Nb by LAK → near-Fermi-level density of states (DOS, window half-width ≈ 0.4 eV) 1.284 states/eV per atom
Ga1 Nb6 Sn1 in Pm3̄, cubic by WC → near-Fermi-level density of states (DOS, window half-width ≈ 0.4 eV) 1.187 states/eV per atom
C4 Hf1 Ti3 in Pm3̄m, cubic by DFT (PBEsol) → near-Fermi-level density of states (DOS, window half-width ≈ 0.4 eV) 0.162 states/eV per atom, Hill shear modulus 189.3 GPa, VRH Young's modulus 456.8 GPa, highest Γ-point phonon frequency of the simulation cell 682.9 cm⁻¹, alloy formation enthalpy from the Fm3̄m parent compounds TiC and HfC 54.57 meV per atom, Hill-averaged Poisson ratio 0.206
ZrNbC2 in P4/mmm by rSCAN → near-Fermi-level density of states (DOS, window half-width ≈ 0.4 eV) 0.290 states/eV per atom
Ag1 Ir3 in Pm3̄m, cubic by DFT-LDA → near-Fermi-level density of states (DOS, window half-width ≈ 0.4 eV) 1.400 states/eV per atom, ΔE_mix vs. Fm3̄m Ir and Fm3̄m Ag 494.5 meV per atom
P1 Sb1 Y2 in P4/mmm, tetragonal by DFT-LDA → near-Fermi-level density of states (DOS, window half-width ≈ 0.4 eV) 0.139 states/eV per atom, alloy formation enthalpy from the Fm3̄m parent compounds YSb and YP 111.6 meV per atom
rock salt ZrN by DFT-LDA → near-Fermi-level density of states (DOS, window half-width ≈ 0.4 eV) 0.311 states/eV per atom
Pd1 Ru1 in P4/mmm, tetragonal by DFT (PBE) → near-Fermi-level density of states (DOS, window half-width ≈ 0.4 eV) 1.488 states/eV per atom
AlB2-type TaB₂ by RPBE → near-Fermi-level density of states (DOS, window half-width ≈ 0.4 eV) 0.320 states/eV per atom
S3 Sc4 Se1 in Pm3̄m, cubic by SCAN → near-Fermi-level density of states (DOS, window half-width ≈ 0.4 eV) 0.489 states/eV per atom
H8 Lu1 Ti3 in Pm3̄m, cubic by DFT (PBE) → near-Fermi-level density of states (DOS, window half-width ≈ 0.4 eV) 0.428 states/eV per atom, Hill shear modulus 38.53 GPa, VRH Young's modulus 104.8 GPa, highest Γ-point phonon frequency of the simulation cell 1278 cm⁻¹, alloy formation enthalpy from the Fm3̄m parent compounds LuH₂ and TiH₂ 36.68 meV per atom, Hill-averaged Poisson ratio 0.360
N2 Ti1 Zr1 in P4/mmm, tetragonal, 1/1 SL by DFT (PBE) → near-Fermi-level density of states (DOS, window half-width ≈ 0.4 eV) 0.427 states/eV per atom
NiRu2Ga3 in P-3m1 by DFT (PBE) → near-Fermi-level density of states (DOS, window half-width ≈ 0.4 eV) 0.278 states/eV per atom
Al5 Mg3 in Amm2, orthorhombic by r2SCAN meta-GGA → near-Fermi-level density of states (DOS, window half-width ≈ 0.4 eV) 0.379 states/eV per atom
Pt6ZnSn in Fm-3m by DFT (PBEsol) → near-Fermi-level density of states (DOS, window half-width ≈ 0.4 eV) 0.590 states/eV per atom, Hill shear modulus 79.40 GPa, VRH Young's modulus 214.4 GPa, highest Γ-point phonon frequency of the simulation cell 200.1 cm⁻¹, alloy formation enthalpy from the Pm3̄m parent compounds Pt₃Sn and Pt₃Zn -4.815 meV per atom, Hill-averaged Poisson ratio 0.350
C1 Nb1 Ta1 in P3m1, trigonal, 1/1 SL by DFT (PBEsol) → near-Fermi-level density of states (DOS, window half-width ≈ 0.4 eV) 0.389 states/eV per atom, Hill shear modulus 125.5 GPa, VRH Young's modulus 323.2 GPa, highest Γ-point phonon frequency of the simulation cell 650.1 cm⁻¹, direction-averaged Drude plasma frequency 3.043 eV, in-plane Drude plasma frequency 2.978 eV
B2 RuAl in Pm3̄m, cubic by optB88-vdW → near-Fermi-level density of states (DOS, window half-width ≈ 0.4 eV) 0.732 states/eV per atom
Mo in Im-3m by WC → near-Fermi-level density of states (DOS, window half-width ≈ 0.4 eV) 0.646 states/eV per atom
NaTl-type LiAl by DFT (PBEsol) → near-Fermi-level density of states (DOS, window half-width ≈ 0.4 eV) 0.183 states/eV per atom, direction-averaged Drude plasma frequency 3.056 eV, directionally averaged resistivity–mean free path product 30.49 10⁻¹⁶ Ω m²
In in Cmce by SCAN → near-Fermi-level density of states (DOS, window half-width ≈ 0.4 eV) 0.257 states/eV per atom
La1 Sr1 in P4/mmm, tetragonal by r2SCAN meta-GGA → near-Fermi-level density of states (DOS, window half-width ≈ 0.4 eV) 1.632 states/eV per atom
Ca1 Cd1 in R3̄m, rhombohedral by DFT (PBEsol) → near-Fermi-level density of states (DOS, window half-width ≈ 0.4 eV) 0.641 states/eV per atom, highest Γ-point phonon frequency of the simulation cell 170.1 cm⁻¹
Co1 Ni1 Si4 in P4/mmm, tetragonal by DFT (PBEsol) → near-Fermi-level density of states (DOS, window half-width ≈ 0.4 eV) 0.212 states/eV per atom, Hill shear modulus 82.95 GPa, VRH Young's modulus 216.3 GPa, highest Γ-point phonon frequency of the simulation cell 433.6 cm⁻¹, alloy formation enthalpy from the Fm3̄m parent compounds CoSi₂ and NiSi₂ -40.29 meV per atom, Hill-averaged Poisson ratio 0.304
Al in Fmmm, orthorhombic by DFT (PBEsol) → near-Fermi-level density of states (DOS, window half-width ≈ 0.4 eV) 0.390 states/eV per atom, highest Γ-point phonon frequency of the simulation cell 348.1 cm⁻¹